Compound	Symmetry	Case	Method	Voronoi atomic spin population ρ [electrons]	Atomic s spin population ρ_s (PAW sphere) [electrons]	Atomic p spin population ρ_p (PAW sphere) [electrons]	d-orbital spin population in the atom's PAW sphere [electrons]
monoclinic hafnium oxide	P21/c	Y_Hf–H_i complex, charge +1, spin 1/2, about C1 symmetry, nucleus: Y with 7 O at 2.16 to 2.39 Å, part of the defect, 2.39 Å from the atom with the most spin	HSE06	-0.004	-0.001	-0.003	-0.005